First-principles data

At the DFT-r2SCAN level, ScTi3Sn2C2 (space group P3m1) shows an electrons per atom (filled shells, Sn 5p) of 2.9, an electrons per atom (filled shells, C 2p) of 3.4 and a band centre from the Fermi level (filled shells, C 2p) of -3.31 eV.
According to r²SCAN+rVV10, C₆H₁₇Cl₃GeO₂P₂ (space group P1̄) has an electrons per atom (filled shells, Cl 3p) of 5.5 and a band centre from the valence band top (filled shells, Cl 3p) of -2.17 eV.
At the r²SCAN+rVV10 level, YbSmSe₃ (space group Cmcm) shows an elastic constant (C44) of 19.0 GPa, an elastic constant (C55) of 27.6 GPa and an elastic constant (C66) of 29.5 GPa.
At the DFT-r2SCAN level, ReTm₆O₁₂ (space group R3̄) shows a shear modulus of 56.2 GPa, a Young's modulus of 152 GPa, a Poisson ratio of 0.35, a density of 9.52 g/cm³, a hydrostatic bulk modulus of 168 GPa and a universal anisotropy index of 2.2.
At the DFT-r2SCAN level, Sn₇In₂Ba₂ (space group C2/m) shows a states at the Fermi level of 0.38 per eV per atom.
According to DFT-r2SCAN, Al₂PtSc (space group Cmcm) has a colour CIELAB (L*) of 78, a colour CIELAB (a*) of 1, a colour CIELAB (b*) of 5 and a colour CIELAB (C*) of 5.
According to DFT-r2SCAN, AgPd₄Ca₅ (space group P4/mmm) has an interband ε2 (3 eV) of 4.2 and an interband ε2 (5 eV) of 3.4.
At the r²SCAN+rVV10 shifted to the HSE06 gap level, C₁₃H₁₀O₅ (space group P1̄) shows an onset of direct absorption at 1 per μm of 3.97 eV, a calculated onset above band gap of 0.12 eV, an onset of direct absorption at 10 per μm of 4.75 eV, a direct absorption at 589 nm of 0.00 per μm and an efficiency of an ideal solar cell 0.5 μm thick by direct absorption of 0.1 %.
At the DFT-HSE06 level, SnPd₅Si (space group P4/mmm) shows a calculated band gap of 0.0 eV.
According to DFT-r2SCAN, B (space group P4₂/nnm) has a wavelength (dip in reflectance) of 520 nm and a reflectance (dip in reflectance) of 16 %.
According to DFT-r2SCAN, Co₈NbHf₂Sc (space group R3m) has a magnetisation of 0.62 T and a spin polarisation at Fermi level of 18 %.
According to DFT-r2SCAN, Sn₇In₄Ba₃ (space group C2/m) has a resistivity times mean free path along worst axis of 66.1 ×10⁻¹⁶ Ω m².
At the DFT-r2SCAN level, La3TiP5 (space group P63/mcm) shows an interband ε2 (3 eV) of 11 and an interband ε2 (5 eV) of 11.
According to DFT-r2SCAN, IrMnYGe₂ (space group I4̄m2) (remark: metallic, and in good metals electrons carry most of the heat) has a bulk over shear modulus of 1.89, a longitudinal sound speed of 4.95 km/s, a transverse sound speed of 2.76 km/s, a mean sound speed of 3.07 km/s, a Debye temperature of 352 K and a minimum lattice thermal conductivity of 0.86 W/(m K).
At the r²SCAN+rVV10 level, Pd₂Sr₃As₃ (space group Cmcm) shows a reflectance (450 nm) of 39 %, a reflectance (550 nm) of 43 %, a reflectance (633 nm) of 38 % and a reflectance (650 nm) of 37 %.
At the DFT-HSE06 level, OsNpCsO₆ (space group Imma) shows a calculated least direct gap of 1.52 eV.